When a (0001)-cut slab of B4 (wurtzite, P63mc) GaN with 6 cationic layers and vacuum on both sides (2×2 supercell, 1 NH<sub>2</sub>⁻ adsorbed on the positive surface and as many H⁺ on the negative surface per 35 Å² cell) is calculated with LDA on r2SCAN+rVV10 geometries (remark: not checked against measurements; unsure, as the film's gap is nearly or fully closed in r2SCAN+rVV10; without spin, though a triplet is lower in r2SCAN+rVV10; it may have no barrier to the lower form; sensitive to the arrangement of H; only metastable), the vacuum level on the side the polarization points toward minus that on the opposite side is -2.49 eV.
We ran r2SCAN+rVV10 on a free-standing (111) film of 5 cation layers cut from polar orthorhombic (Pca21) Hf0.5Zr0.5O2 (polar axis c, Hf and Zr in alternate planes, with 4 × (O added as a peroxide) on each face per 45 Å² cell) (remark: not checked against measurements) and found that its vacuum level on the side the polarization points toward minus that on the opposite side is -1.13 eV and its IP − IP_bare (each from the bulk valence band edge and averaged over both faces) is 0.75 eV.
We ran r2SCAN on r2SCAN+rVV10 geometries on a free-standing (011) film of 12 cation layers cut from polar orthorhombic (Pca21) ZrO2 (polar axis c, bare) (remark: not checked against measurements; it may have no barrier to the lower form; only metastable) and found that its vacuum level on the side the polarization points toward minus that on the opposite side is -2.30 eV.